Calculated properties

compound  space group  functional  result
AgCdInS3(010) surface  No. 8  r²SCAN+rVV10  γ_surf 0.5 J/m^2
As3La4  No. 220  r²SCAN+rVV10  crystallographic density Dx 6.70 g cm⁻³; formation energy with respect to competing phases 21 meV per atom; E_coh per atom 5.28 eV/atom; total density of states (TDOS) at EF 1.05 per eV per atom